Simulation summary

At the GGA-PBEsol level, Ti4AlSiC2 [P-6m2] shows an E_form of -0.83 eV per atom.
According to GGA-PBEsol, ZrSi2O6 [P-31m] (on the lattice of ZrGe2O6) has a calculated minimum vertical band gap of 3.353 eV.
At the GW (G₀W₀@PBE) level, ScAlN2 [P-4m2] shows a calculated band-gap energy of 3.15 eV.
According to r2SCAN+rVV10, Cs3AuBr2 [I4/mmm] has a volume per atom of 46.6 Å³/atom.
According to GGA-PBEsol, LuMoO4I [C2/m] (remark: without LO-TO splitting) has a highest Γ-point phonon frequency of 935 cm^-1.
At the PET-OMat-S (machine-learned potential) level, MgNaAgSnS4 [I-4] (+0.8% uniaxial strain along [001]) shows a volume per atom of 25.6 Å³/atom.
According to r2SCAN meta-GGA, Na2Li2Cl3Br [P4/mmm] has a density ρ of 2.471 g/cm^3, an average nearest-neighbor distance of 2.728 angstrom, a length of lattice vector a of 5.456 angstrom, a c-axis lattice parameter of 5.558 angstrom, a mean separation ⟨d⟩ between lithium and its 6 closest neighbors of 2.745 angstrom and a mean separation ⟨d⟩ between sodium and its 6 closest neighbors of 2.745 angstrom.
According to AM05, TiNb2Mn3 [P4/mmm] (-0.5% uniaxial strain along [100]) has a magnetic moment of 0.07 μB/atom.